| Crystal | Symmetry | System | Functional | Remark | Result |
|---|---|---|---|---|---|
| Mg$_{2}$GaGe(010) | P2$_{1}$/m, monoclinic | 4.0 Å film | LDA | - | work function 4.14 eV |
| orthorhombic MnAl$_{6}$ | - | Ge-on-Mn substitution, 1 in 6 | r²SCAN | - | substitution energy 2.72 eV |
| Co$_{5}$Ag$_{3}$ | P3m1, trigonal | Au-on-Ag substitution (site 2 of 3), 8.33% Au | r²SCAN | - | mean density of states in a window of roughly ±0.4 eV centred on E$_{F}$ 0.724 states/eV per atom; spin polarisation of the electronic states near the Fermi level -61.81 %; total magnetization of the cell 37.54 μ_B; largest single-site spin moment (m$_{max}$) 2.043 μ_B |
| BaAg$_{2}$GeSeS$_{3}$ | Cm, monoclinic | - | GGA-PBEsol | doubtful: the cell and its end members may not have kept one structure | formation energy referenced to the I-42m phases of BaAg$_{2}$GeS$_{4}$ and BaAg$_{2}$GeSe$_{4}$ 4.436 meV atom⁻¹ |
| Ba$_{2}$Ca$_{2}$P$_{2}$O | I4/mmm, tetragonal | - | optB88-vdW | - | B$_{0}$ 53 GPa |
| Li8TeS3 | Pm-3m | - | GGA-PBEsol | - | conduction-band effective mass 0.39 m₀ |
| VCo2Ga3 | P4/mmm | - | HSE06 | - | mean density of states in a window of roughly ±0.2 eV centred on E$_{F}$ 0.274 states/eV per atom |
| Au$_{2}$Ni$_{3}$Sn$_{2}$ | R-3m, rhombohedral | - | GGA-PBEsol | - | cell volume per atom 15.4 Å³/atom |
| SrScSb | I4/mmm, tetragonal | - | r²SCAN | - | mean density of states in a window of roughly ±0.4 eV centred on E$_{F}$ 1.014 states/eV per atom |
| U$_{2}$PtC$_{2}$ | I4/mmm, tetragonal | - | HSE06 | - | mean density of states in a window of roughly ±0.4 eV centred on E$_{F}$ 0.486 states/eV per atom; spin polarisation of the electronic states near the Fermi level 49.54 %; largest single-site spin moment (m$_{max}$) 1.386 μ_B |
| Mg$_{2}$PdAu$_{4}$Zn | P4/mmm, tetragonal | Ga-on-Au substitution, 1 in 16 | HSE06 | - | substitution energy 0.10 eV |
| MoIr6Rh | P-6m2 | neutral Rh-on-Ir antisite (site 1 of 2), 24-atom cell, from the pure elements | r²SCAN | - | E$_{f}$ -0.04 eV |
| Cs$_{2}$CuAuI$_{6}$(100) | I4/mmm, tetragonal | 16.1 Å film | HSE06 | - | surface formation energy 0.06 J m⁻² |
| Y$_{3}$PSb$_{2}$(100) | I4/mmm, tetragonal | 10.5 Å film | LDA | doubtful: it includes the strain energy of another functional's geometry | surface formation energy 1.28 J m⁻² |
| Ga3AlP3Sb | P3m1 | Zn substituting for Al (next to 3 P and 1 Sb), 1 in 6 | PET-OMat-S+D3(BJ) (machine-learned potential) | - | substitution energy 0.41 eV |
| CaCuAl | P31m | Zn substituting for Al, 1 in 9 | HSE06 | doubtful: it includes the strain energy of another functional's geometry | substitution energy 0.30 eV |
| CuC$_{4}$N$_{2}$H$_{4}$Cl$_{2}$ | C2/m, monoclinic | nanosheet, 3 layers | rVV10 | - | valence band maximum below the vacuum level 5.76 eV |
| ordered In$_{0.125}$Ga$_{0.875}$N | Pm, monoclinic | C-on-N substitution (site 7 of 8), 1 in 16 | r²SCAN | - | substitution energy 3.51 eV |
| Y4PtZn2Al | R-3m | (11-20) surface, 9.9 Å film | LDA | - | mean density of states in a window of roughly ±0.2 eV centred on E$_{F}$ 0.746 states/eV per atom |
| CsNaPbF$_{6}$ | P312, trigonal | - | r²SCAN+rVV10 | - | calculated largest gap near E$_{F}$ 4.495 eV; calculated energy gap between occupied and unoccupied states 4.495 eV |
| Nb$_{2}$CuCS$_{2}$ | P3m1, trigonal | - | r²SCAN | doubtful: it includes the strain energy of another functional's geometry | formation energy per atom -0.88 eV/atom |
| ordered Ba$_{0.75}$Sr$_{0.25}$O | Amm2, orthorhombic | - | WC | doubtful: it includes the strain energy of another functional's geometry | formation energy per atom -2.52 eV/atom |
| CrWN$_{2}$ | Cm, monoclinic | Ti-on-W substitution, 1 in 8 | HSE06 | - | mean density of states in a window of roughly ±0.4 eV centred on E$_{F}$ 0.179 states/eV per atom; spin polarisation of the electronic states near the Fermi level 4.39 %; total magnetization of the cell 1.637 μ_B; largest single-site spin moment (m$_{max}$) 2.974 μ_B |
| Sc$_{4}$Pt$_{2}$AgZn(11-20) | R-3m, rhombohedral | 4.7 Å film | HSE06 | doubtful: it includes the strain energy of another functional's geometry | surface formation energy 1.20 J m⁻² |